Computed values

## NiAlPb (F-43m, cubic)
DFT-HSE06 results
calculated E_gap: 0.00 eV

## W2Ta3Ni (Cm, monoclinic), constrained to the W2Mo3Ni lattice
HISS results
calculated E_gap: 0.00 eV

## ZnGaAlSe2TeS (P1, triclinic)
evGW@r2SCAN results
calculated E_gap: 2.92 eV

## Ga4Al3As7 (R3, rhombohedral), at 4 GPa
DFT-HSE06 results
calculated E_gap: 2.02 eV